DFT results

Q: What does r2SCAN give for Al₂Ni₆Tm₃ in Im3̄m?
A: The states at the Fermi level per eV per atom of its element (Tm 5d) is 0.55, the states at the Fermi level per eV per atom of its element (Ni 3d) is 0.33 and the states at the Fermi level per eV per atom of its element (Al 3p) is 0.47.

Q: What does r2SCAN give for CrNi₄ in I4/m?
A: The states at the Fermi level per eV per atom of its element (Cr 3d) is 1.14 and the states at the Fermi level per eV per atom of its element (Ni 3d) is 1.32.

Task: estimate the r2SCAN result for Ir₃Sb₄Sr₂ in Fmmm.
Answer: states at the Fermi level per eV per atom of its element (Sr 4d) 0.33, states at the Fermi level per eV per atom of its element (Ir 5d) 0.80, states at the Fermi level per eV per atom of its element (Sb 5s) 0.028 and states at the Fermi level per eV per atom of its element (Sb 5p) 0.39

Task: estimate the r2SCAN result for Ni₂PtSr in R3̄m.
Answer: states at the Fermi level per eV per atom of its element (Sr 4d) 0.11, states at the Fermi level per eV per atom of its element (Ni 3d) 0.79 and states at the Fermi level per eV per atom of its element (Pt 5d) 0.57

Q: What does r2SCAN give for Ga₂La₃Ni₃ in Cmcm?
A: The states at the Fermi level per eV per atom of its element (La 5d) is 0.84, the states at the Fermi level per eV per atom of its element (La 4f) is 0.11, the states at the Fermi level per eV per atom of its element (Ni 3d) is 0.44, the states at the Fermi level per eV per atom of its element (Ga 4s) is 0.046 and the states at the Fermi level per eV per atom of its element (Ga 4p) is 0.51.

Task: estimate the r2SCAN result for Ba₂Si₃Zn₆ in P6̄2m.
Answer: states at the Fermi level per eV per atom of its element (Ba 5d) 0.56, states at the Fermi level per eV per atom of its element (Zn 3d) 0.006 and states at the Fermi level per eV per atom of its element (Si 3p) 0.18

Q: What does r2SCAN give for BMgSc in R3̄m?
A: The states at the Fermi level per eV per atom of its element (Sc 3d) is 1.25 and the states at the Fermi level per eV per atom of its element (B 2p) is 0.13.

Q: What does r2SCAN give for CoNiSnZr in F4̄3m?
A: The states at the Fermi level per eV per atom of its element (Zr 4d) is 0.41, the states at the Fermi level per eV per atom of its element (Co 3d) is 0.45, the states at the Fermi level per eV per atom of its element (Ni 3d) is 0.54, the states at the Fermi level per eV per atom of its element (Sn 5s) is 0.012 and the states at the Fermi level per eV per atom of its element (Sn 5p) is 0.12.

Task: estimate the r2SCAN result for Au₅Ge₃Sr₄ in Cm.
Answer: states at the Fermi level per eV per atom of its element (Sr 4d) 0.28, states at the Fermi level per eV per atom of its element (Au 5d) 0.050, states at the Fermi level per eV per atom of its element (Ge 4s) 0.029 and states at the Fermi level per eV per atom of its element (Ge 4p) 0.32

Task: estimate the r2SCAN result for CuNi₃Ti₄ in P2.
Answer: states at the Fermi level per eV per atom of its element (Ti 3d) 1.01, states at the Fermi level per eV per atom of its element (Ni 3d) 0.49 and states at the Fermi level per eV per atom of its element (Cu 3d) 0.14

Q: What does r2SCAN give for InPt₂Sr in Pmma?
A: The states at the Fermi level per eV per atom of its element (Sr 4d) is 0.28, the states at the Fermi level per eV per atom of its element (Pt 5d) is 0.39, the states at the Fermi level per eV per atom of its element (In 5s) is 0.058 and the states at the Fermi level per eV per atom of its element (In 5p) is 0.47.

Task: estimate the r2SCAN result for Pd3Ag4Bi in I4/mmm.
Answer: states at the Fermi level per eV per atom of its element (Pd 4d) 0.34, states at the Fermi level per eV per atom of its element (Ag 4d) 0.057, states at the Fermi level per eV per atom of its element (Bi 6s) 0.054 and states at the Fermi level per eV per atom of its element (Bi 6p) 0.61

Task: estimate the r2SCAN result for Au₈BaBi₃ in P3m1.
Answer: states at the Fermi level per eV per atom of its element (Ba 5d) 0.25, states at the Fermi level per eV per atom of its element (Au 5d) 0.048, states at the Fermi level per eV per atom of its element (Bi 6s) 0.017 and states at the Fermi level per eV per atom of its element (Bi 6p) 0.32

Task: estimate the r2SCAN result for GaHoNi in Pnma.
Answer: states at the Fermi level per eV per atom of its element (Ho 5d) 0.55, states at the Fermi level per eV per atom of its element (Ni 3d) 0.40, states at the Fermi level per eV per atom of its element (Ga 4s) 0.034 and states at the Fermi level per eV per atom of its element (Ga 4p) 0.55

Task: estimate the r2SCAN result for VFeB3 in Cmcm.
Answer: states at the Fermi level per eV per atom of its element (V 3d) 0.89, states at the Fermi level per eV per atom of its element (Fe 3d) 0.75 and states at the Fermi level per eV per atom of its element (B 2p) 0.047

Q: What does r2SCAN+rVV10 give for Sn3Sb2Se6 in P-3?
A: The states at the Fermi level per eV per atom of its element (Sn 5s) is 0.002, the states at the Fermi level per eV per atom of its element (Sn 5p) is 0.039, the states at the Fermi level per eV per atom of its element (Sb 5s) is 0.002, the states at the Fermi level per eV per atom of its element (Sb 5p) is 0.025 and the states at the Fermi level per eV per atom of its element (Se 4p) is 0.007.